Q: What does HSE06 with spin–orbit coupling give for In0.125Ga0.875P/GaP on In0.125Ga0.875P(110)?
A: The CBO (GaP − In<sub>0.125</sub>Ga<sub>0.875</sub>P) is -0.0187 eV, the VBO (In<sub>0.125</sub>Ga<sub>0.875</sub>P − GaP) is -0.0109 eV, the calculated bandgap of In<sub>0.125</sub>Ga<sub>0.875</sub>P is 2.19 eV and the calculated bandgap of GaP is 2.16 eV.